First-principles data

We ran LC-ωPBE-D3(BJ)/SMD//B3LYP-D4 with no outer waters on the aqueous conversion of [Sb(OH)2(H2O)2]⁺ (seesaw, singlet) to [Sb(OH)2(H2O)]⁺ (trigonal pyramidal, singlet) (balanced with H2O(l)) (remark: not checked against measurements) and found that its standard Gibbs energy change at 25 °C is 9.8 kJ/mol.

We ran r2SCAN-D4/SMD//B3LYP-D4 with no outer waters on the aqueous conversion of [Si(C2H4NO2)2(OH)4]²⁻ (octahedral, singlet, ligand bound by 2 amine N) to [SiO(C2H4NO2)2(OH)2]²⁻ (trigonal bipyramidal, singlet, ligand bound by 2 amine N) (balanced by liquid water; ligand, in any protonation state: glycinate) (remark: not checked against measurements) and found that its standard Gibbs energy change at 25 °C is 2.3 kJ/mol.

When the aqueous conversion of [TaCl2(OH)4]⁻ (octahedral, singlet) to [TaOCl2(OH)2]⁻ (square pyramidal, singlet) (balanced with H2O(l)) is calculated with LC-ωPBE-D3(BJ)/SMD//B3LYP-D4 with no outer waters (remark: not checked against measurements), the standard Gibbs energy change at 25 °C is 15.8 kJ/mol.

We ran LC-ωPBE-D3(BJ)/SMD//B3LYP-D4 with no outer waters on the aqueous conversion of [In(C2H4N4)(OH)(H2O)4]²⁺ (octahedral, singlet, ligand bound by 1 ring N, protonated at ring N) to [In(C2H4N4)(OH)(H2O)5]²⁺ (pentagonal bipyramidal, singlet, ligand bound by 1 ring N, protonated at ring N) (balanced by liquid water; ligand, in any protonation state: 3-amino-1,2,4-triazole) (remark: not checked against measurements) and found that its standard Gibbs energy change at 25 °C is 34.1 kJ/mol.

When the aqueous conversion of [Zr(C3H2O4)2(H2O)4] (square antiprismatic, singlet, ligand bound by 4 carboxyl O) to [Zr(C3H2O4)(C3H3O4)(OH)(H2O)3] (pentagonal bipyramidal, singlet, ligand bound by 3 carboxyl O, protonated at carboxyl O) (balanced by liquid water; ligand, in any protonation state: malonate) is calculated with r2SCAN-D4/SMD//B3LYP-D4 with no outer waters (remark: not checked against measurements), the standard Gibbs energy change at 25 °C is 7.9 kJ/mol.

When the aqueous conversion of [HfCl(OH)2(H2O)4]⁺ (pentagonal bipyramidal, singlet) to [HfCl(OH)2(H2O)5]⁺ (dodecahedral, singlet) (balanced by liquid water) is calculated with ωB97M-V/SMD//B3LYP-D4 with no outer waters (remark: not checked against measurements), the standard Gibbs energy change at 25 °C is 15.3 kJ/mol.

We ran ωB97M-V/SMD//B3LYP-D4 with no outer waters on the aqueous conversion of [Fe(C4H5NO4)(H2O)3]⁺ (octahedral, sextet, ligand bound by 1 amine N and 2 carboxyl O) to [Fe(C4H5NO4)(H2O)4]⁺ (capped trigonal prismatic, sextet, ligand bound by 1 amine N and 2 carboxyl O) (balanced by liquid water; ligand, in any protonation state: iminodiacetate) (remark: not checked against measurements) and found that its standard Gibbs energy change at 25 °C is 23.3 kJ/mol.

When the aqueous conversion of C10H17N2O8⁺ (singlet, protonated at amine N ×2 and carboxyl O ×3) to C10H17N2O8⁺ (singlet, protonated at amine N and carboxyl O ×4) (ligand, in any protonation state: ethylenediaminetetraacetate) is calculated with PBE0-D3(BJ)/SMD//B3LYP-D4 with no outer waters (remark: not checked against measurements), the standard Gibbs energy change at 25 °C is -1.8 kJ/mol.

We ran ωB97M-V/SMD//B3LYP-D4 with no outer waters on the aqueous conversion of [Zn(HO2)(OH)(H2O)3] (distorted trigonal bipyramidal, singlet, ligand bound by 1 O, protonated at O) to [Zn(H2O2)(OH)2(H2O)] (tetrahedral, singlet, ligand bound by 1 OH, protonated at O and coordinated O) (balanced by liquid water; ligand, in any protonation state: peroxide) (remark: not checked against measurements) and found that its standard Gibbs energy change at 25 °C is 4.5 kJ/mol.

We ran PBE0-D3(BJ)/SMD//B3LYP-D4 with no outer waters on the aqueous conversion of [Sr(NH3)(H2O)8]²⁺ (tricapped trigonal prismatic, singlet) to [Sr(NH3)(H2O)6]²⁺ (capped trigonal prismatic, singlet) (balanced with H2O(l)) (remark: not checked against measurements) and found that its standard Gibbs energy change at 25 °C is -10.3 kJ/mol.

When the aqueous conversion of [SnF3(OH)(H2O)2] (octahedral, singlet) to [SnF3(OH)(H2O)3] (pentagonal bipyramidal, singlet) (balanced with H2O(l)) is calculated with r2SCAN-D4/SMD//B3LYP-D4 with no outer waters (remark: not checked against measurements), the standard Gibbs energy change at 25 °C is 24.1 kJ/mol.

When the aqueous conversion of [Ga(C2H8N2)2(H2O)2]³⁺ (octahedral, singlet, ligand bound by 4 amine N) to [Ga(C2H8N2)(C2H9N2)(OH)(H2O)2]³⁺ (octahedral, singlet, ligand bound by 3 amine N, protonated at amine N) (balanced by liquid water; ligand, in any protonation state: ethylenediamine) is calculated with r2SCAN-D4/SMD//B3LYP-D4 with no outer waters (remark: not checked against measurements), the standard Gibbs energy change at 25 °C is 10.5 kJ/mol.

When the aqueous conversion of [HfCl(OH)2(H2O)4]⁺ (pentagonal bipyramidal, singlet) to [HfCl(OH)2(H2O)3]⁺ (octahedral, singlet) (balanced with H2O(l)) is calculated with ωB97M-V/SMD//B3LYP-D4 with no outer waters (remark: not checked against measurements), the standard Gibbs energy change at 25 °C is -9.8 kJ/mol.

When the aqueous conversion of [Al(C4H3O6)(H2O)3] (octahedral, singlet, ligand bound by 1 alcohol O and 2 carboxyl O, protonated at alcohol O) to [Al(C4H4O6)(OH)(H2O)2] (octahedral, singlet, ligand bound by 1 alcohol OH and 2 carboxyl O, protonated at alcohol O and coordinated alcohol O) (balanced by liquid water; ligand, in any protonation state: L-tartrate) is calculated with ωB97M-V/SMD//B3LYP-D4 with no outer waters (remark: not checked against measurements), the standard Gibbs energy change at 25 °C is 9.8 kJ/mol.

When the aqueous conversion of [Ba(NO3)(H2O)8]⁺ (distorted capped square antiprismatic, singlet, ligand bound by 1 O) to [Ba(NO3)(H2O)7]⁺ (capped square antiprismatic, singlet, ligand bound by 2 O) (balanced by liquid water; ligand, in any protonation state: nitrate) is calculated with LC-ωPBE-D3(BJ)/SMD//B3LYP-D4 with no outer waters (remark: not checked against measurements), the standard Gibbs energy change at 25 °C is -25.0 kJ/mol.

When the aqueous conversion of [In(C2H4N4)(H2O)5]³⁺ (octahedral, singlet, ligand bound by 1 ring N, protonated at ring N) to [In(C2H4N4)(H2O)6]³⁺ (pentagonal bipyramidal, singlet, ligand bound by 1 ring N, protonated at ring N) (balanced by liquid water; ligand, in any protonation state: 3-amino-1,2,4-triazole) is calculated with LC-ωPBE-D3(BJ)/SMD//B3LYP-D4 with no outer waters (remark: not checked against measurements), the standard Gibbs energy change at 25 °C is 27.8 kJ/mol.

When the aqueous conversion of [Ga(C4H5NO2)(OH)(H2O)4]²⁺ (octahedral, singlet, ligand bound by 1 carbonyl O, protonated at amide N) to [Ga(C4H4NO2)(H2O)5]²⁺ (octahedral, singlet, ligand bound by 1 amide N) (balanced by liquid water; ligand, in any protonation state: succinimidate) is calculated with PBE0-D3(BJ)/SMD//B3LYP-D4 with no outer waters (remark: not checked against measurements), the standard Gibbs energy change at 25 °C is -14.3 kJ/mol.

When the aqueous conversion of [Al(HSO3)(OH)(H2O)4]⁺ (octahedral, singlet, ligand bound by 1 O, protonated at O) to [Al(SO3)(H2O)5]⁺ (octahedral, singlet, ligand bound by 1 O) (balanced by liquid water; ligand, in any protonation state: sulfite) is calculated with r2SCAN-D4/SMD//B3LYP-D4 with no outer waters (remark: not checked against measurements), the standard Gibbs energy change at 25 °C is -0.9 kJ/mol.

We ran PBE0-D3(BJ)/SMD//B3LYP-D4 with no outer waters on the aqueous conversion of [GeCl(H2O)2]⁺ (trigonal pyramidal, singlet) to [GeCl(H2O)3]⁺ (seesaw, singlet) (balanced with H2O(l)) (remark: not checked against measurements) and found that its standard Gibbs energy change at 25 °C is 4.4 kJ/mol.

When the aqueous conversion of [MoCl3(OH)2(H2O)]⁻ (octahedral, triplet) to [MoOCl3(H2O)2]⁻ (octahedral, singlet) (balanced with H2O(l)) is calculated with LC-ωPBE-D3(BJ)/SMD//B3LYP-D4 with no outer waters (remark: not checked against measurements), the standard Gibbs energy change at 25 °C is 24.6 kJ/mol.

When the aqueous conversion of [Zn(CH2N5)(H2O)5]⁺ (octahedral, singlet, ligand bound by 1 ring N) to [Zn(CH2N5)(H2O)4]⁺ (trigonal bipyramidal, singlet, ligand bound by 1 ring N) (balanced by liquid water; ligand, in any protonation state: 5-aminotetrazolate) is calculated with ωB97M-V/SMD//B3LYP-D4 with no outer waters (remark: not checked against measurements), the standard Gibbs energy change at 25 °C is 6.8 kJ/mol.

We ran ωB97M-V/SMD//B3LYP-D4 with no outer waters on the aqueous conversion of [Si(C6H5O3)(OH)4]⁻ (trigonal bipyramidal, singlet, ligand bound by 1 phenolic O) to [SiO(C6H5O3)(OH)2]⁻ (tetrahedral, singlet, ligand bound by 1 phenolic O) (balanced by liquid water; ligand, in any protonation state: maltolate) (remark: not checked against measurements) and found that its standard Gibbs energy change at 25 °C is 3.6 kJ/mol.

We ran PBE0-D3(BJ)/SMD//B3LYP-D4 with no outer waters on the aqueous conversion of [Zn(C2H3O2)(OH)(H2O)3] (trigonal bipyramidal, singlet, ligand bound by 1 carboxyl O) to [Zn(C2H3O2)(OH)(H2O)] (tetrahedral, singlet, ligand bound by 2 carboxyl O) (balanced by liquid water; ligand, in any protonation state: acetate) (remark: not checked against measurements) and found that its standard Gibbs energy change at 25 °C is 3.8 kJ/mol.

We ran ωB97M-V/SMD//B3LYP-D4 with no outer waters on the aqueous conversion of [GaCl(H2O)5]²⁺ (octahedral, singlet) to [GaCl(H2O)4]²⁺ (trigonal bipyramidal, singlet) (balanced with H2O(l)) (remark: not checked against measurements) and found that its standard Gibbs energy change at 25 °C is 27.3 kJ/mol.